Calculated properties

When an extra Cl atom in amorphous Ti42C17N41 (in one cell, at the highest saddle of the easiest endless path, with nearby atoms Ti 2.21, Ti 2.30, Ti 2.33, C 2.36 Å away, without zero-point energy) is calculated with RPBE on rescaled r2SCAN geometries (remark: not checked against measurements; an unconverged hop may be higher; for H in metallic glasses such barriers are mostly above the measured ones; a learned potential made the glass), the per-atom permeation barrier relative to gaseous Cl₂ is 2.86 eV. When an O atom (neighbours Zn at 1.89 Å (which has 4 O), Zn at 1.96 Å (4 O), In at 2.14 Å (5 O); 2.31 Å from the defect) at an O vacancy (charge +2; the missing O was bonded to 2 In and 2 Zn; nearest metals Zn at 2.3 Å, In at 2.3 Å, In at 2.3 Å, Zn at 2.8 Å and Zn at 3.2 Å) in amorphous multicomponent oxide with In, Ga and Zn cations in a mole ratio of 1:1:2 (1 eV line broadening, absolute energy scale set by the measured peak of ZnO) is calculated with LAK with a full core hole on r2SCAN geometries (remark: such values missed their lab check; a learned potential made the glass), the oxygen K-edge XAS onset (0.25 Mb cross-section threshold) is 531.05 eV, the center of mass of the O K-edge XAS spectrum between 528 and 548 eV is 538.52 eV, the location of the 1st of 4 maxima in the O K-edge absorption cross-section is 532.8 eV, the position of the 2nd of 4 oxygen K-edge absorption peaks is 535.1 eV, the position of the 3rd of 4 oxygen K-edge X-ray absorption peaks is 540.1 eV and the location of the 4th of 4 maxima in the O K-edge absorption cross-section is 544.2 eV. When Li/Ta co-substituted wurtzite GaN with cation-site fractions of 8.33% Li and 8.33% Ta (cell and ions relaxed to zero stress, single Ga₄₀Li₄Ta₄N₄₈ SQS cell) is calculated with HSE06 on r2SCAN+rVV10 geometries (remark: this method missed its lab check), the calculated Eg (counting any defect levels) is 2.13 eV. We ran r2SCAN+rVV10 on the reaction As-Se + H2 → As-H + H-Se of one molecule with one As-Se bond in As₂Se₃ in non-crystalline form (after reaction at a typical 2.42 Å bond between the As under attack (3 Se neighbors) and the leaving Se (2 As neighbors, bond angle 91°)) (remark: a learned potential made the glass; the attacked bond doesn't fully break) and found that its distance between the attacked As and the leaving Se is 2.50 Å, its As(attacked)–H(attacking, from the molecule) distance is 1.56 Å, its interatomic distance between the reacting molecule's attacking H and the migrating H is 3.91 Å and its distance of the transferred hydrogen atom from the leaving selenium atom is 1.50 Å. When a Ga atom (bonded to 5 O at 1.88 to 2.00 Å) in amorphous multicomponent oxide with In, Ga and Zn cations in a mole ratio of 1:4:1 (quenched structure 8, no defects) is calculated with HSE06 on r2SCAN geometries (remark: such values missed their lab check; a learned potential made the glass), the C_Q(⁷¹Ga) is 10.1 MHz. We ran optB88-vdW//rev-vdW-DF2 on dissociation of adsorbed CH₃CH(CH₃)NCH into CH₃C(CH₃)NCH* and H* on Al-terminated NiAl(100) (remark: the same calculation in rev-vdW-DF2 missed its lab check) and found that its transition-state energy relative to the adsorbed reactant is 1.05 eV. We ran r2SCAN+rVV10 on the anatase polymorph of TiO₂ with 1 In and 1 Sb incorporated substitutionally at Ti sites for every 16 formula units (most stable of the configurations tested, unstressed, P1 space group) (remark: not checked against measurements) and found that its smallest of the lattice parameters a, b and c is 3.792 Å, its intermediate lattice parameter is 3.803 Å, its longest unit-cell edge is 9.680 Å, its volume per formula unit is 34.91 Å3 and its maximum atomic offset with respect to the ideal structure is 0.18 Å. When interstitial Ni in cristobalite-like GeSe2 in I-42d is calculated with r2SCAN+rVV10 with HSE06 band edges (remark: a lower state may be missing; less sure for a partly filled d or f shell), the (+/0) charge transition level above the VBM is 1.35 eV, the (+/0) charge transition level below the CBM is 1.03 eV, the (0/−) charge transition level above the VBM is 2.14 eV and the (0/−) charge transition level below the CBM is 0.24 eV. We ran HSE06+D3(BJ)//r2SCAN+rVV10 on Bi_2 on hydroxylated m-HfO₂(1̄11) (2.3 terminal and 2.3 bridging OH groups per nm²) (unreacted on the surface) (remark: the same calculation in r2SCAN+rVV10 missed its lab check) and found that its energy of the heaped or upright form relative to the flat-lying form is 0.65 eV. We ran r2SCAN+rVV10 on the etch step (*CH2)SiF(CH3)2 + H2O(g) → *CH3 + SiF(CH3)2(OH)(g) (H2O breaking the last Si-C back bond) on α-cristobalite SiO2(101) with 4.9 single silanols per nm² (1.63 nm² cell) (remark: this method missed its lab check on barriers) and found that its Ea (from the adsorbed state) is 2.16 eV, its transition-state energy relative to the separated reactants is 1.52 eV and its reverse barrier height measured from the adsorbed product state is 2.80 eV. We ran optB88-vdW//rev-vdW-DF2 on the reaction HfCl₄(g) + 4 SiH₂Cl₂(g) → HfSi₂(s) + 2 SiCl₂(g) + 8 HCl(g) (remark: this method missed its lab check, putting depositions too far uphill) and found that its reaction energy from total electronic energies is 10.11 eV, its reaction free energy ΔG(T = 200 °C, pi = 1 bar for each gas) is 6.82 eV, its reaction free energy ΔG(T = 300 °C, pi = 1 bar for each gas) is 6.19 eV and its reaction free energy ΔG(T = 400 °C, pi = 1 bar for each gas) is 5.55 eV. When one B atom on free-standing monolayer h-BN with a 21.8° tilt boundary of pentagons and heptagons, with B-B bonds (at the top of the barrier to passing through, sides of the relaxed defect inequivalent, one called upper) is calculated with r2SCAN+rVV10 (remark: bonds of the sheet break open; the top is no saddle, but the path's highest minimum; changing places with one of the sheet's atoms may be far easier), the membrane deformation energy is 4.29 eV and the total spin magnetic moment is 1 μB. When the band of the antisymmetric Ir-O stretch of O bonded to three Ir (2 modes per cell) at the reacting site after the step OH* → O* + H* (earlier: OH is adsorbed alone) on adsorbate-free Ir(111) (supercell cross-section 1.0 nm²) is calculated with rev-vdW-DF2 (remark: such values missed their lab check in r2SCAN+rVV10; the product may have lower forms), the intensity-weighted mean harmonic frequency is 352 cm⁻¹. We ran r²SCAN on Pd diffusion along the coincidence-site-lattice interface between Ru(0001) and Ti-terminated TiN(111) (coincidence-site match of 16:13 surface cells, θ = 13.9°, TiN strain 0.3%, 0.3%) (remark: this method missed its lab check; an idealized interface) and found that its segregation energy, E_seg, with respect to the most stable bulk site in Ru (negative for attraction) is -0.61 eV. We ran r²SCAN on a Zn atom (bonded to 4 O at 1.97 to 2.14 Å) in amorphous indium zinc oxide with an atomic In:Zn ratio of 1:3 (quenched structure 6, no defects) (remark: such values missed their lab check; a learned potential made the glass) and found that its ⁶⁷Zn quadrupolar coupling constant C_Q is 18.2 MHz and its asymmetry parameter of the nuclear quadrupole interaction is 0.58. When a Zn atom (bonded to 4 O and 1 H; to 4 O without the defect; 2.09 Å from the defect) at interstitial H (charge -1; as H on metal; nearest metals Ga at 1.6 Å, Zn at 2.1 Å, In at 2.8 Å, Zn at 3.0 Å and Zn at 3.2 Å) in amorphous multicomponent oxide with In, Ga and Zn cations in a mole ratio of 1:2:1 is calculated with HSE06 on r2SCAN geometries (remark: such values missed their lab check; a learned potential made the glass; usually not the lowest form at this charge), the ⁶⁷Zn quadrupolar coupling constant C_Q is 18.7 MHz. We ran B3LYP-D4/C-PCM on the first intermediate in the aqueous cleavage of the Si-N bond of Si(OH)3-N(CH3)SiH3 (a cluster model of SiCN) by F⁻ (3 further explicit waters, etchant at 1 mol/L, associative path; at this point: adduct) and found that its d(Si–N) for the bond to the leaving group is 1.763 Å, its new Si–F bond length is 1.743 Å and its angle between the newly bound group and the leaving group at the reaction center is 93 deg. We ran HSE06 on the (Be(Ga) + Al(Ga)) complex in wurtzite GaN in P6₃mc (charge 0, spin 1/2, about Cs symmetry, nucleus: Ga with 4 N at 1.93 to 1.95 Å, 1.94 Å from the atom with the most spin, mean of 2 alike) (remark: the isotropic part lacks core polarization) and found that its gallium-69 contact hyperfine constant is -95.0 MHz and its Ga-69 dipolar hyperfine constant A_dip (A∥ = A_iso + 2A_dip) is -0.50 MHz. When the recoil ejection of Cu from the surface of bare Cu2O(111) (kick along the outward normal to the Cu atom, which has 1 Cu-O bond to the surface and lies 1.23 Å below the highest atom, 1.24 nm² cell at 0 K) is calculated with r2SCAN molecular dynamics (remark: not checked against measurements; may be off, as the trajectory didn't conserve energy well; from the kinematics of one elastic head-on hit from behind, so not a sputtering threshold), the incident He ion energy Ei at which T_max reaches the recoil threshold is 19.5 eV, the incident Ne ion energy Ei at which T_max reaches the recoil threshold is 5.94 eV, the incident Ar ion energy Ei at which T_max reaches the recoil threshold is 4.59 eV, the incident Kr ion energy Ei at which T_max reaches the recoil threshold is 4.43 eV, the incident Xe ion energy Ei at which T_max reaches the recoil threshold is 4.95 eV and the threshold electron energy for knock-on ejection is 113 keV. When Si-Si cleavage by OH⁻(aq) in silicon modeled as the SiH₃-SiH₃ cluster (no further explicit waters, etchant at 1 mol/L, associative path) is calculated with ωB97M-V/SMD//B3LYP-D4 (remark: this method missed its lab check; with so few waters the separated reactants lie too high, so the etchant seems too reactive), the G_rel of the reactant complex (RC) at 25 °C, with the infinitely separated reactants set to zero is 14.7 kJ mol⁻¹, the G_rel of the 1st intermediate (adduct, T = 25 °C, referenced to separated reactants) is -18.2 kJ mol⁻¹, the second-intermediate free energy referenced to the free reactants (bond broken, entering group bonded to the centre, 25 °C) is -35.3 kJ mol⁻¹, the Gibbs energy ΔG of transition state 3 (hydrogen transfer step) with respect to infinitely separated reactants at 25 °C is -25.1 kJ mol⁻¹ and the relative Gibbs energy of the post-reaction complex (25 °C, separated reactants as zero) is -102.2 kJ mol⁻¹. When Ptᵢ in orthorhombic tantalum nitride (Ta₃N₅) in Cmcm is calculated with r2SCAN with HSE06 band edges (remark: a lower state may be missing; spin-orbit coupling matters here, and is left out; less sure for a partly filled d or f shell), the (2+/0) charge transition level above the VBM is 1.42 eV and the (2+/0) charge transition level below the CBM is 0.85 eV. We ran LAK on r2SCAN geometries on R3m InGaZnO₄ with 11.1% of the Zn atoms replaced by As (1.4×10²¹ cm⁻³) (crystal with Ga and Zn in different layers, neutral dopants repeated periodically, lattice constants of the undoped crystal (r2SCAN), site symmetry 1, SOC excluded) (remark: the same calculation in HSE06 missed its lab check; another form is close in energy, and other methods may prefer it) and found that its absorption-edge blueshift of the pristine host in the rigid-band approximation (RBA) at equivalent electron doping is 1.323 eV, its Drude effective mass of the dopant-free host with as many conduction electrons, modelled with rigid bands is 0.466 mₑ and its unscreened ħω_p (undoped host, rigid bands, same electron concentration) is 2.01 eV. We ran detailed balance with unit sticking on optB88-vdW//rev-vdW-DF2 on cyclo[C(CH₃)(SiCl₃)CHCHCHCH]* on Si-terminated HfSi(210) (b < c < a setting) (remark: the same calculation in rev-vdW-DF2 missed its lab check on binding energies) and found that its log10 of the desorption rate constant in s⁻¹ at 200 °C is 6.2, its log10 of the desorption rate constant in s⁻¹ at 300 °C is 8.4 and its log10 of the desorption rate constant in s⁻¹ at 400 °C is 9.9. We ran r2SCAN with half a core hole on an O atom (neighbours Ga at 1.85 Å (which has 4 O), Zn at 2.02 Å (4 O), Zn at 2.07 Å (4 O), Zn at 2.15 Å (5 O)) in amorphous gallium zinc oxide with an atomic Ga:Zn ratio of 1:2 (pristine structure from quench run 3, 1 eV line broadening, absolute energy scale set by the measured peak of ZnO) (remark: such values missed their lab check; a learned potential made the glass) and found that its oxygen K-edge XAS onset (0.25 Mb cross-section threshold) is 532.47 eV, its center of mass of the O K-edge XAS spectrum between 528 and 548 eV is 538.89 eV, its location of the 1st of 2 maxima in the O K-edge absorption cross-section is 536.8 eV and its position of the 2nd of 2 oxygen K-edge absorption peaks is 542.8 eV. When gaseous Si(OEt)3 (name: triethoxosilicon) is calculated with G0W0@ωB97X-D3(BJ)//ωB97X-D3(BJ) (remark: not checked against measurements), the binding energy of occupied level 7, counted from the highest, with levels of like energy grouped is 13.4 eV, the binding energy of occupied level 8, counted from the highest, with levels of like energy grouped is 13.7 eV, the binding energy of occupied level 9, counted from the highest, with levels of like energy grouped is 14.0 eV, the binding energy of occupied level 10, counted from the highest, with levels of like energy grouped is 14.3 eV, the binding energy of occupied level 11, counted from the highest, with levels of like energy grouped is 14.7 eV and the binding energy of occupied level 12, counted from the highest, with levels of like energy grouped is 15.9 eV. When the (Oᵢ + B(Ge)) complex in diamond-cubic Ge in Fd3̄m (at the experimental lattice parameters, q = -1, point group C1, nearly Cs) is calculated with RPBE, the bond length r(O–B) at the defect centre (64-site cell, one-point Brillouin-zone sampling) is 1.381 Å. When the gas-phase formation of GaClF₂ and SiF(CH₃)₃ from GaF₃ and SiCl(CH₃)₃ via ligand exchange is calculated with ωB97X-D3(BJ), the Ga-Cl distance (new bond, first product) is 2.09 Å, the first-product Mayer bond order for the newly created Ga–Cl bond is 1.22, the Ga Hirshfeld charge (first product) is 0.72 e, the new Si–F bond length in the second product is 1.62 Å, the Mayer's bond order for the new silicon-fluorine bond in the second-listed product is 1.07 and the partial atomic charge of silicon in the second product (Hirshfeld method) is 0.45 e. When Si–N bond cleavage in Si(CH₃)₂(NH₂)-NHSiH₃ (a cluster model of SiCN) by H₂F₃⁻ in aqueous solution (microsolvated by 3 extra waters, 1 mol/L etchant, associative route) is calculated with ωB97M-V/C-PCM//B3LYP-D4 (remark: this method missed its lab check), the G_rel of the reactant complex (RC) at 25 °C, with the infinitely separated reactants set to zero is 11.5 kJ mol⁻¹, the ΔG‡(TS1) vs. separated reactants (Si–F formation + H transfer, 25 °C) is 34.3 kJ mol⁻¹, the G_rel of the 1st intermediate (adduct, T = 25 °C, referenced to separated reactants) is -14.6 kJ mol⁻¹, the Gibbs energy ΔG of transition state 2 (transfer of hydrogen) relative to the infinitely separated reactants at 25 °C is 40.4 kJ mol⁻¹, the relative Gibbs energy of the adduct INT2 (25 °C, separated reactants as zero) is 8.6 kJ mol⁻¹ and the ΔG‡ for Si-F bond formation via TS3 measured from the separated reactants at 25 °C is 40.4 kJ mol⁻¹. When Liᵢ in greenockite (CdS) (under the most favourable growth conditions for the dopant, Δμ_Li = -1.48 eV relative to the elemental phase) is calculated with r2SCAN+rVV10 with HSE06 band edges + a hydrogenic model with r2SCAN's band mass (remark: a lower state may be missing; not checked against measurements), the E_f(q = 0, EF = E_VBM) is 1.01 eV. When the reaction CO* → C* + O* on Si-terminated TaSi₂(101̄2) precovered with 15.7 Si per nm² (cell cross-section 1.53 nm^2) is calculated with r2SCAN+rVV10//rev-vdW-DF2 (remark: the same calculation in rev-vdW-DF2 missed its lab check on clean surfaces' barriers; the layer has a lower arrangement that the search missed; the saddle has no imaginary mode on a rigid slab; the surface itself rearranges; the layer is metastable), the energy of the activated complex relative to the reactant in the gas phase is -0.43 eV and the ETS(covered) − ETS(clean), both relative to the gas phase is -0.05 eV. When outward diffusion of N at the Rh(110) surface (1.6 N atoms/nm², from its most stable site up to 2.15 Å deep to that on the surface) is calculated with RPBE on rescaled rev-vdW-DF2 geometries (remark: not checked against measurements; not the effective barrier, as the route passes a lower minimum that would trap the atom), the ETS − EIS without zero-point energy is 0.03 eV. We ran r2SCAN with a full core hole on the O atom (of those within 4 Å) whose 1s level changes most at an O vacancy (charge 0) in amorphous indium zinc oxide with an atomic In:Zn ratio of 1:5 (remark: such values missed their lab check; a learned potential made the glass; some sites may ionize in a larger cell; some sites include a lasting rearrangement of the glass) and found that its normalized first moment of the O K-edge absorption spectrum over 528–548 eV (1 eV broadening, calibrated to the measured ZnO peak, 24-site average) is 538.48 eV, its centroid energy Ec of the O K-edge X-ray absorption spectrum (integration window 528–548 eV, 1 eV broadening, measured ZnO peak as energy calibrant, smallest value for 24 sites) is 538.14 eV, its highest O K-edge XAS centroid among 24 sites (528–548 eV window, 1 eV broadening, aligned to the experimental peak of ZnO) is 538.96 eV, its O K-edge centroid scatter (1σ, 24 sites) is 0.23 eV, its site-averaged O K-edge NEXAFS centroid for the 9 atoms with a first coordination shell of 1 In and 3 Zn (528–548 eV window, 1 eV broadening, calibrated to the experimental peak position of ZnO) is 538.46 eV and its centre of gravity of the oxygen K-edge absorption spectrum over 528–548 eV, with 1 eV broadening and calibration to the measured peak of ZnO, averaged across the 8 sites with 4 Zn as bonded neighbours is 538.56 eV.